Simulation summary

At the HSE06 level, CdZnTe$_{2}$ (P$\bar{4}$m2) shows a computed E$_{g}$ (direct) of 1.82 eV.
According to r2SCAN, Ta$_{5}$B$_{6}$ (Cmmm) has a hyperbolic bandwidth of 0.00 eV, a CIELAB chroma of 6, a CIE 1976 lightness (L*) of 78, an a* of 1, a b* of 6 and a lowest of the three principal plasma energies of 5.06 eV.
According to r2SCAN+rVV10, Sc$_{2}$TiO$_{5}$ (Cmcm) has a formation energy of -3.70 eV per atom.
At the Ziman's formula (on r2SCAN's electron-phonon coupling, with PBEsol's spin-orbit correction) level, Sc$_{5}$Sb$_{4}$Te (Immm) shows a temperature coefficient of the phonon-limited resistivity at 300 K (r2SCAN, with any spin-orbit correction) of 0.370 % per K.
According to r2SCAN, the (100) surface of Sc6Co2H (P21/c) (no spin) has a work function Φ of 3.14 eV.
At the r2SCAN+rVV10 level, GaAlTe$_{3}$ (Cc) shows an a-axis lattice thermal conductivity at 300 K (r2SCAN, phonon BTE) of 4.24 W/m·K, a phonon thermal conductivity along b at 300 K from r²SCAN Boltzmann transport calculations of 3.21 W/m·K, a phonon thermal conductivity along the c axis at 300 K from r2SCAN Boltzmann transport calculations of 4.86 W/m·K, a cutoff MFP giving half of the total lattice thermal conductivity at 300 K by the BTE with the r2SCAN meta-GGA of 86.8 nm, an isotopically pure average lattice thermal conductivity at 300 K (r2SCAN, BTE) of 4.18 W/m·K and a 4ph scattering rate Γ$_{4ph}$ normalised by the total rate for heat-carrying modes at 300 K (BTE with r2SCAN force constants) of 9.9 %.
According to HSE06, InAsTe$_{3}$ (R3m) has a computed E$_{g}$ (direct) of 1.11 eV.
At the r2SCAN+rVV10 level, HgCd$_{4}$Se$_{5}$ (R3m) shows a formation energy of -0.62 eV per atom.